First-principles data

HISS gives a native O interstitial (Oᵢ) in beta-Ga₂O₃ (space group C2/m) (net spin 1 μB at charge -1 and 0 μB at charge -2, in a metastable form at charge -2) (remark: one charge is never the lowest (negative U); one vibration describes it poorly; the host also self-traps holes; such barriers missed their lab check, and real ones can be far lower) a Marcus capture barrier (hole capture at charge -2) of 0.18 eV.
DFT-HSE06 gives a defect pair of O at an interstitial site and a substitutional N impurity (Oᵢ–N_Si) in Si (net spin 0 μB at charge +1 and 1 μB at charge 0) (remark: other motions may carry the capture; the carrier moves to other atoms on the way, and a lower barrier may exist; one vibration describes it poorly; such barriers missed their lab check, and real ones can be far lower) a Marcus capture barrier (electron capture at charge +1) of 0.10 eV.
DD-r2SCAN predicts that Mn on Ga's site next to Sn on Ga's site in wurtzite GaN (space group P63mc) (net spin 3 μB at charge +2 and 4 μB at charge +1) (remark: the pair isn't bound at some charges; such barriers missed their lab check, and real ones can be far lower) has a Marcus capture barrier (electron capture at charge +2) of 2.36 eV and a Marcus capture barrier (hole capture at charge +1) of 0.00 eV.
HISS predicts that C at an interstitial site (Cᵢ) in monoclinic O₂Zr (net spin 0 μB at charge +4 and 1 μB at charge +3, in a metastable form at charge +4) (remark: one charge is never the lowest (negative U); other motions may carry the capture; such barriers missed their lab check, and real ones can be far lower) has a Marcus capture barrier (electron capture at charge +4) of 0.04 eV.
DFT-r2SCAN gives a defect pair of a Si vacancy defect and a Ge substitutional on Si (Vac_Si–Ge_Si) in 4H-CSi (on the hexagonal site of Si and the hexagonal site of Si, net spin 3 μB at charge -1 and 2 μB at charge -2, in a metastable form at charge -2) (remark: the spin is unsure; the pair isn't bound at some charges; such barriers missed their lab check, and real ones can be far lower) a Marcus capture barrier (electron capture at charge -1) of 0.05 eV and a Marcus capture barrier (hole capture at charge -2) of 2.49 eV.